crystal; case; theory; remark; result
clean Ru(0001) surface; reaction Ru(acac)2(CO)2 → Ru(acac)2(CO)* + CO* (Ru(acac)2(CO)2 = bis(acetylacetonato)dicarbonylruthenium), A = 1.57 nm² per cell; r2SCAN+rVV10; not checked against measurements; reaction energy (from the separated reactants to the adsorbed products, with the surface annealed) -4.27 eV
bare Mo(110); "reaction MoO2(acac)2 → C10H13MoO6* + H* (by C-H scission; MoO2(acac)2 = bis(acetylacetonato)dioxomolybdenum) at a full inhibitor layer of butanethiol (bound by BuSH → C4H9S* + ½ H2; 5.9 per nm²), less one molecule per cell,, 1.54 nm² cell"; r2SCAN+rVV10; "not checked against measurements; a product has no bond to the surface, and might desorb"; reaction energy (from the separated reactants to the adsorbed products) -0.14 eV